First-principles data

rev-vdW-DF2 gives In on Sn's site beside a vacancy of S in free-standing monolayer 1T-SnS2 a favored charge state with the Fermi energy at the gap centre of 1 e.
dielectric-dependent range-separated hybrid r2SCAN gives Cl_S in free-standing monolayer 2H-WS₂ a favored charge state with the Fermi energy at the gap centre of 1 e, a maximum stable defect charge q_max of 1 e and a lowest stable charge state of -1 e.
dielectric-dependent range-separated hybrid r2SCAN predicts that Br_Se defect in a free-standing 1T-HfSe₂ monolayer has a favored charge state with the Fermi energy at the gap centre of 1 e, a maximum stable defect charge q_max of 1 e and a lowest stable charge state of 0.00 e.
rev-vdW-DF2 gives the in-layer Cu interstitial defect in free-standing ML 2H-MoTe₂ a favored charge state with the Fermi energy at the gap centre of 0.00 e.
rev-vdW-DF2 predicts that Nb_Mo in freestanding 1L MoS₂ (2H phase, biaxial strain ε = −2%) has a favored charge state with the Fermi energy at the gap centre of -1 e.
r2SCAN+rVV10 gives free-standing InSe monolayer with an Ni adatom a favored charge state with the Fermi energy at the gap centre of 1 e.
dielectric-dependent range-separated hybrid r2SCAN predicts that O_Se defect in a free-standing 1T-SnSe₂ monolayer has a favored charge state with the Fermi energy at the gap centre of 0.00 e and an only thermodynamically stable charge state of 0.00 e.
rev-vdW-DF2 predicts that atomic titanium adsorbed on a freestanding monolayer of gray arsenic has a favored charge state with the Fermi energy at the gap centre of 0.00 e.
HSE06 gives O at the Se site of monolayer SnSe in its puckered, phosphorene-type phase (free-standing) a favored charge state with the Fermi energy at the gap centre of 0.00 e and an only thermodynamically stable charge state of 0.00 e.
r2SCAN+rVV10 gives Ti adatom on freestanding monolayer 1T-PtSe₂ a favored charge state with the Fermi energy at the gap centre of 0.00 e.
r2SCAN+rVV10 gives Bi_Se in free-standing monolayer 2H-MoSe₂ a favored charge state with the Fermi energy at the gap centre of -1 e.
dielectric-dependent range-separated hybrid r2SCAN predicts that intralayer interstitial C in free-standing monolayer HfS₂ (1T phase) (remark: a further charge may be stable) has a favored charge state with the Fermi energy at the gap centre of 0.00 e, a maximum stable defect charge q_max of 2 e and a lowest stable charge state of -1 e.
r2SCAN+rVV10 predicts that the in-layer Ti interstitial defect in free-standing ML 2H-WSe₂ has a favored charge state with the Fermi energy at the gap centre of 0.00 e.
HSE06 predicts that S adatom on freestanding monolayer 1T-PtS₂ has a favored charge state with the Fermi energy at the gap centre of 0.00 e and an only thermodynamically stable charge state of 0.00 e.
r2SCAN+rVV10 gives Zn on Ge's site in free-standing monolayer GeS (puckered) a favored charge state with the Fermi energy at the gap centre of 0.00 e.
dielectric-dependent range-separated hybrid r2SCAN gives an adatom of S on the S face on free-standing monolayer WSSe (Janus 2H) (remark: a charge is only barely stable) a favored charge state with the Fermi energy at the gap centre of 0.00 e, a maximum stable defect charge q_max of 1 e and a lowest stable charge state of 0.00 e.